Compound & Symmetry & Theory & Remark & Result \\
\hline
ordered Cd$_{0.2}$Zn$_{0.8}$Te & P3m1, #156 & r2SCAN and r2SCAN+rVV10 & signs depend on the cell's orientation & r$_{33}$^ion -0.30 pm/V; r$_{13}$^ion 0.29 pm/V; r$_{51}$^ion 0.29 pm/V; r$_{22}$^ion -0.07 pm/V \\
GeI$_{2}$ & P6$_{3}$mc, #186 & r2SCAN and r2SCAN+rVV10 & signs depend on the cell's orientation & r$_{51}$^ion 1.04 pm/V; r$_{33}$^ion 0.18 pm/V; r$_{13}$^ion 0.03 pm/V \\